Calculated properties

K2TaNbO6 (Pmm2)
functional: PBEsol
heat of formation: -2.70 eV/atom

intermetallic PdNi2 (P-3m1, #164)
functional: r²SCAN
remark: doubtful: it includes the strain energy of another functional's geometry
heat of formation: 0.08 eV/atom

W2MoS9 (tungsten molybdenum sulfide) (Cmmm, #65)
functional: PBE
remark: doubtful: it includes the strain energy of another functional's geometry
heat of formation: -0.04 eV/atom

LiHP2O6 (R32, #155)
functional: PBE+D3(BJ)
remark: doubtful: it includes the strain energy of another functional's geometry
heat of formation: -1.48 eV/atom

Ga2AlPAs2 (Imm2, #44)
functional: BLYP+D3
remark: doubtful: it includes the strain energy of another functional's geometry
heat of formation: -0.59 eV/atom

ordered Sn0.5Ge0.25Si0.25 (R3m, #160)
functional: PBE
remark: doubtful: it includes the strain energy of another functional's geometry
heat of formation: 0.19 eV/atom

intermetallic Y5Ni2Bi (I4/mcm, #140)
functional: PBEsol
heat of formation: -0.48 eV/atom

Na3Cu5O4 (sodium copper oxide) (Cm, #8)
functional: PBE+D3(BJ)
remark: doubtful: it includes the strain energy of another functional's geometry
heat of formation: -0.76 eV/atom